crystal & functional & remark & result \\
\hline
(307)[010] symmetric tilt GB in C11b-structure MoSi$_{2}$ & r2SCAN meta-GGA & not checked against measurements & grain boundary energy 1.71 J/m^2; V$_{xs}$/A 0.16 Å \\
Σ49 (853)[-111] symmetric tilt grain boundary in fcc Cu & DFT (PBEsol) & the same calculation in r2SCAN missed its lab check & grain boundary energy 1.010 J/m^2 \\
Σ11 (554)/(-1-18)[1-10] asymmetric tilt grain boundary in bcc W & r2SCAN meta-GGA & this method missed its lab check & grain boundary energy 2.837 J/m^2; V$_{xs}$/A 0.34 Å \\
Σ59 (553)[1-10] symmetric tilt grain boundary in rock-salt HfN & DFT (PBEsol) & not checked against measurements; a lower structure may exist; may depend on the cell's size & grain boundary energy 2.250 J/m^2 \\